Compound & Symmetry & Case & Method & Result \\
\hline
ferruccite (NaBF4) & Cmcm & -1.2% uniaxial strain along [001] & DFT (PBEsol) & energy relative to the unstrained cell 0.633 meV/atom; uniaxial stress, positive in tension -0.794 GPa \\
CrN4RuTi2 & P-6m2, #187 & - & hybrid DFT (HSE06) & formation energy -0.46 eV per atom \\
Cu2CdHfSe4 & P1 & - & DFT (PBEsol) & formation energy -0.49 eV per atom \\
Ca3CdS4 & Pmmm, #47 & - & DFT (r2SCAN) & mean electron effective mass 0.29 electron masses \\